Computed values

| Formula | Space group | System | Functional | Remark | Result |
|---|---|---|---|---|---|
| Cu₂Ag₃Al₄ | Fmm2 | - | r2SCAN | - | DOS within ~0.4 eV of E_F 0.278 states/eV per atom; mixing energy relative to Cu₅Al₄ and Ag₅Al₄ in the I4/mmm structure 48.14 meV/atom |
| Ba₂ZrRuO₆ | Fm-3m | V_O (q = 0), 30-atom cell | PBEsol | - | DOS within ~0.4 eV of E_F 0.340 states/eV per atom; near-E_F spin polarization -62.97 %; cell spin magnetic moment 6 Bohr magnetons; maximum local spin moment 1.300 Bohr magnetons |
| Ni₃Cu₄ | R3m | - | TM | doubtful: it includes the strain energy of another functional's geometry | E_f 0.02 eV/atom |
| ordered AgCl₀.₅Br₀.₅ | I-42d | (110) face, 6.4 Å film | PBEsol | - | ionisation energy 6.23 eV |
| MnPdS2 | R-3m | (11-20) surface, 6.2 Å film | vdW-DF2 | - | DOS within ~0.2 eV of E_F 0.440 states/eV per atom; near-E_F spin polarization 21.86 %; maximum local spin moment 3.616 Bohr magnetons |
| Cd₄Zn₂S₃Te₃ | P3m1 | In_Cd (site 2 of 4), 1 in 12 | r2SCAN | doubtful: the moment doesn't fit the electron count, so bands are partly filled on this k-mesh | calculated energy gap between occupied and unoccupied states 0.000 eV |
| ZrVGe | I4/mmm | - | r2SCAN+rVV10 | - | DOS within ~0.2 eV of E_F 0.490 states/eV per atom |
| ordered Mg₀.₇₅Cd₀.₂₅Te | Pm-3m | - | PET-OMat-S (machine-learned potential) | - | E_f -0.67 eV/atom |
| Ta₁₀W₈CoRu | I4/mmm | - | vdW-DF2 | doubtful: it includes the strain energy of another functional's geometry | E_f -0.07 eV/atom |
| Ti₆NiAg₃Al₂ | I4mm | - | EAM (force field) | - | atomic volume 17.1 A^3/atom |
| KCrSeTe | R3m | (11-20) face, 7.9 Å film | r2SCAN+rVV10 | doubtful: it includes the strain energy of another functional's geometry | surface energy γ 0.60 J m-2 |
| In₂GaP₂Sb | I-4m2 | - | HSE06 | - | calculated largest energy gap near the Fermi level 0.709 eV; calculated energy gap between occupied and unoccupied states 0.709 eV |